First-principles data

pristine Ru(0001), C atom (in C6H6N; bonded to N and 2 C) of the adsorbed product of the step aniline → NHPh* + H* (aniline dissociates at a bond to H), coverage 0.99 per nm² by RPBE ΔSCF on r2SCAN+rVV10 geometries (remark: not checked against measurements; the product may have lower forms) => core-level C 1s binding-energy shift (relative to C bonded to N and 2 C in gaseous aniline, after adding the adsorbate-free surface's work function) -0.91 eV
substitutional N on the O site in freestanding BiOCl monolayer by r2SCAN+rVV10 + SOC (remark: one charge is never the lowest in HSE06 (negative U); such values missed their lab check) => ε(+/2+) − Ev 0.97 eV, Ec − ε(+/2+) 1.88 eV, ε(+2/+1) vs. vacuum -6.77 eV, ε(0/+) − Ev 0.43 eV, Ec − ε(0/+) 2.41 eV, ε(+1/0) vs. vacuum -7.30 eV
amorphous form of InGaZnO4, Zn atom (bonded to 5 O; to 4 O without the defect; 2.60 Å from the defect) at an O vacancy holding one H (charge +1; as H on metal; the missing O was bonded to 1 In, 1 Ga and 2 Zn; nearest metals Ga at 1.9 Å, In at 2.3 Å, Zn at 2.6 Å, Zn at 3.1 Å and In at 3.6 Å) by r2SCAN meta-GGA (remark: not checked against measurements; a learned potential made the glass; includes a lasting rearrangement of the glass; without the cell's charged background, about 0.2 eV higher per unit of positive charge; with the core hole its sign may differ) => initial-state Zn 1s binding energy relative to the average for zinc in the defect-free film -0.04 eV, initial-state ΔBE(Zn 1s) vs. the same atom without the defect -0.28 eV
gas-phase abstraction Pt(CH3)2(cod) + OH → Pt(cyclo[CH2CH2CHCHCH2CHCHCH])(CH3)2 + H2O, cod: 1,5-cyclooctadiene by r2SCAN-D4//ωB97X-D3(BJ) (remark: the same calculation in ωB97M-V missed its lab check on activation energies) => 298 K activation enthalpy for the doublet channel measured from the separated-reactant asymptote -44.7 kJ/mol
Si0.5Ge0.5(100)-(2×1), with one H on each dimer atom, recoil ejection of SiH from the surface, kick along the outward normal to the group SiH as a whole, which has 3 Si-Ge bonds to the surface and whose Si lies 1.47 Å below the highest atom, 1.22 nm² cell at 0 K by PBEsol on r2SCAN geometries (remark: not checked against measurements) => energy to remove a neutral SiH fragment to infinity without any relaxation 6.53 eV
aqueous-phase hydrolytic cleavage of the Si–Br bond of SiH3-Br with H3O⁺ as the acid, 3 further explicit waters, etchant at 1 mol/L, associative path by DLPNO-CCSD(T)/CBS//B3LYP-D4 plus ωB97M-V/SMD solvation (remark: this method missed its lab check; rough, as its top isn't a saddle; probably too high, as the hydronium must stay beside the bond) => ΔG‡ at 25 °C (maximum rise in G from the reactants or any prior minimum) 62.9 kJ/mol, lg(k/s⁻¹) per bond from Eyring theory at 25 °C and c(etchant) = 1 mol/L 1.8
gas-phase reaction BiMe2(NHMe) → BiMe2 + NHMe by a collision-limit estimate on r2SCAN-D4//PBE0-D3(BJ) (remark: not checked against measurements) => upper limit of log10 k∞ (k∞ in s⁻¹) at 200 °C -1.7, upper limit of log10 k∞ (k∞ in s⁻¹) at 300 °C 1.8, upper limit of log10 k∞ (k∞ in s⁻¹) at 400 °C 4.3
amorphous In-Ga-Zn-O (In:Ga:Zn = 2:1:1), Ga atom (with a share of the trapped electrons; neighbours O at 1.84, 1.89 and 1.95 Å; nearest metal Zn at 2.37 Å; 2.61 Å from the defect) at an O vacancy holding one H (charge -1; as H on metal; the missing O was bonded to 3 In and 1 Ga; nearest metals In at 1.8 Å, In at 2.4 Å, Ga at 2.6 Å, In at 3.5 Å and In at 3.6 Å) by r2SCAN ΔSCF (remark: not checked against measurements; a learned potential made the glass; it may ionize in a larger cell; metals trap two of the electrons, and in HSE06 such forms are almost never as stable as charge +1; includes a lasting rearrangement of the glass; without the cell's charged background, about 0.2 eV higher per unit of positive charge) => XPS chemical shift ΔEb of the Ga 2p level relative to its mean in the defect-free film -1.08 eV
the gas-phase dissociative electron attachment e⁻ + GaMe(AsH3) → Ga(AsH3)⁻ + CH3 by CCSD(T)//ωB97X-D3(BJ) (remark: not checked against measurements) => thermodynamic threshold (T = 0 K) 2.22 eV
amorphous In-Ga-Zn-O (In:Ga:Zn = 1:1:2), O atom (of a hydroxyl; neighbours Ga at 1.93 Å (which has 4 O), Zn at 2.06 Å (4 O), Zn at 2.23 Å (5 O); H at 0.995 Å; 0.99 Å from the defect) at an O vacancy holding two H (charge +2; as one H on metal and a hydroxyl; the missing O was bonded to 1 In, 1 Ga and 2 Zn; nearest metals In at 2.0 Å, Zn at 2.2 Å, Zn at 2.4 Å, Ga at 2.6 Å and Zn at 3.5 Å) by LAK ΔSCF on r2SCAN geometries (remark: a learned potential made the glass; includes a lasting rearrangement of the glass; without the cell's charged background, about 0.2 eV higher per unit of positive charge) => XPS chemical shift ΔEb of the O 1s level relative to its mean in the defect-free film 1.92 eV
single argon atom on an unsupported h-BN monolayer missing one nitrogen atom, the relaxed defect's two sides differ, and one is called the upper, at the transition state for passing through by RPBE-D3(0) on r2SCAN+rVV10 geometries => total magnetic moment 1 Bohr magnetons, size of the largest atomic moment that opposes the main one (in its PAW sphere) 0.34 μB, size of the largest atomic moment (in its PAW sphere) 0.36 μB
short-circuited W(110)/Hf0.5Zr0.5O2(001)/W(110) capacitor with a polar Pca2_1 film, 8 cation planes thick, ordered alloy, bcc W strained to fit the film, abrupt single-domain model, polarization counted from cubic fluorite, with 1/6 O removed for each outermost cation at its top interface, polarized toward the top interface by RPBE on r2SCAN+rVV10 geometries (remark: not checked against measurements) => normal component of the electric field within the film (negative if directed against the polarisation) 0.7 MV/cm
Si(110):H, reaction GeCl4(g) + H* → GeCl3* + HCl(g) (exchange with a surface group; the two bonds swap partners) at a surface Si atom, 1.25 nm² cell by r2SCAN+rVV10 (remark: not checked against measurements) => energy change on reactant adsorption (adsorbed minus separated) -0.33 eV, reaction energy after byproduct desorption, relative to the separated reactants 0.05 eV, ΔE (separated reactants → adsorbed products, before desorption) -0.21 eV, energy of desorption of the volatile reaction product 0.26 eV
freestanding (101)-oriented tetragonal ZrO2 (P42/nmc) thin film with a thickness of 5 cation layers, indexed on a 3.6 × 3.6 × 5.2 Å cell, with 3 HCl taken up on each face per 45 Å² cell by r2SCAN+rVV10 (remark: not checked against measurements) => average bond length of 4-fold coordinated surface O 2.26 Å, average Bader charge of surface O_4c -1.34 e, average bond length d_avg between surface OH and its 3 coordinating cations 2.28 Å, Bader group charge averaged over surface OH species with 3-fold cation coordination -0.69 e, mean metal–ligand bond length of surface H2O species attached to 1 metal centre 2.31 Å, mean net Bader charge of H2O attached to 1 cation at the surface 0.00 e
unsupported slab model of β-Ga2O3(-201) built from 6 cation layers of the C2/m crystal, indexed on a 12.2 × 3.0 × 5.8 Å cell, in-plane lattice relaxed, with areas as cut, bare by one-shot HSE06 on r2SCAN+rVV10 orbitals and geometries (remark: not checked against measurements) => E_surf (mean of both faces) 0.92 J m-2, energy relative to the bulk β (C2/m) phase 214.7 meV per cation
gaseous TaOBr⁻, doublet, anion of: bromooxotantalum by ωB97X-D3(BJ) => ZPVE 0.079 eV
amorphous In-Ga-Zn-O (In:Ga:Zn = 1:1:4), Zn atom (bonded to 4 O; 3.19 Å from the defect) at interstitial H (charge -1; as a hydroxyl; nearest metals Ga at 2.4 Å, Zn at 2.5 Å, Zn at 2.6 Å, Ga at 2.8 Å and Ga at 3.0 Å) by HSE06 on r2SCAN geometries (remark: such values missed their lab check; a learned potential made the glass; it may ionize in a larger cell; metals trap two of the electrons, and in HSE06 such forms are almost never as stable as charge +1) => electric quadrupole interaction constant C_Q(⁶⁷Zn) -17.6 MHz
CF3COOH on β-Si3N4(0001) with surface coverages of 6.0 NH2/nm² and 6.0 NH/nm², coverage 0.67 per nm², reacted: split into C2O2F3 (unbound) and H (on N), 1 O-H bond opened by r2SCAN+rVV10 => shortest H_ads–N_surf bond distance 1.06 Å, shortest N-H···O hydrogen bond length, from surface H to acceptor O 1.60 Å
cleavage of iodine from surface-bound SiI3OH, with SiI2OH and I both staying adsorbed, on Mo3Si(110) terminated by silicon by r2SCAN+rVV10//rev-vdW-DF2 (remark: the same calculation in rev-vdW-DF2 missed its lab check; the barrier may be too low, as DFT didn't follow the whole path) => forward barrier Ea,fwd, referenced to the adsorbed reactant 0.38 eV, TS energy vs. gas-phase reactant -1.90 eV
cleavage of fluorine from surface-bound SiHF, with SiH and F both staying adsorbed, on TaSi2(10-12) terminated by silicon by harmonic transition-state theory on optB88-vdW//rev-vdW-DF2 (remark: the same calculation in rev-vdW-DF2 missed its lab check on barriers; the surface itself rearranges) => lg(k_fwd/s⁻¹) at 200 °C 6.0, lg(k_fwd/s⁻¹) at 300 °C 7.2, lg(k_fwd/s⁻¹) at 400 °C 8.1, 300 °C reverse rate constant per site at unit coverages, log10(k/s⁻¹) 7.7
the reaction CoH(PF3)* → CoH* + PF3* on Co(0001) by harmonic transition-state theory on RPBE//rev-vdW-DF2 (remark: a ligand is bound by another atom than usual) => lg(k_fwd/s⁻¹) at 200 °C 7.7, lg(k_fwd/s⁻¹) at 300 °C 8.6, lg(k_fwd/s⁻¹) at 400 °C 9.3
amorphous In-Ga-Zn-O (In:Ga:Zn = 1:2:1), O atom (neighbours Ga at 1.85 Å (which has 4 O), Ga at 1.87 Å (4 O), Zn at 1.99 Å (3 O); 2.55 Å from the defect) at an O vacancy (charge 0; the missing O was bonded to 1 In, 2 Ga and 1 Zn; nearest metals In at 1.4 Å, Ga at 1.8 Å, Zn at 2.5 Å, Ga at 2.5 Å and Ga at 3.5 Å) by r2SCAN meta-GGA (remark: not checked against measurements; a learned potential made the glass; with the core hole its sign may differ) => initial-state O 1s binding energy relative to the average for oxygen in the defect-free film 0.39 eV, initial-state ΔBE(O 1s) vs. the same atom without the defect 0.53 eV
bare W(110) surface, tetrakis(dimethylamido)hafnium adsorbed on a full inhibitor layer of trichloro(propyl)silane (bound by Si(nPr)Cl3 → SiC3H7* + 3 Cl*; 1.3 per nm²), less one molecule per cell,, 1.48 nm² cell, gas at 10 Pa by transition-state theory on r2SCAN+rVV10 (remark: not checked against measurements; the inhibitors move aside, over an unknown barrier; with estimated vibrations) => log10 of the equilibrium fractional coverage by the intact molecule at 250 °C, ignoring reactions 0.0
bare MgO(100), surface Mg atom (bonded to 5 O; 2.2 Å below the adsorbate-free surface's top heavy atom) beside the adsorbed product of the step SiMe3(NMe2) → SiMe3* + NMe2*, coverage 0.71 per nm² by r2SCAN ΔSCF on r2SCAN+rVV10 geometries (remark: its lab check passed, but had no case like this; its calibration, in a metal, may not carry over; the product may have lower forms) => Mg 2p3/2 core ionization energy (relative to the vacuum level of the surface with no adsorbate, calibrated using one experimental peak) 53.58 eV